extra H atom at an interstitial site near the amorphous Al2O3/amorphous InGaZnO4 interface, 4.5 Å deep in the amorphous InGaZnO4 measured from interface #1, number of bonds: 1 to O for charge +1 e, 1 to Ga for charge -1 e
functional: HSE
remark: one site in one model; one charge is only metastable; the H stays a proton, with its electrons on the stack's own atoms; its depth differs with its charge; this method missed its lab check
thermodynamic charge-state transition energy (+1/0) measured from the valence band top of amorphous InGaZnO4: 4.22 eV
trap depth below the conduction band of amorphous InGaZnO4, +1/0 transition: -1.60 eV
thermodynamic charge-state transition energy (+1/0) measured from the valence band top of amorphous Al2O3: 3.79 eV
trap depth below the conduction band of amorphous Al2O3, +1/0 transition: 1.65 eV

O vacancy in the vicinity of the a-InGaZnO4/a-SiO2 interface (model no. 2), z = 2.3 Å into a-InGaZnO4 (z = 0 at interface 1), bonding neighbors: 1 Ga, 1 In, 1 Zn
functional: r²SCAN
remark: one site in one model; one charge is only metastable; the defect moves or rebonds away from this site; not converged with the cell's size; an unsure charge correction; a lower structure may be missing; the same calculation in HSE06 missed its lab check
thermodynamic charge-state transition energy (+2/+1) measured from the valence band top of amorphous InGaZnO4: 3.45 eV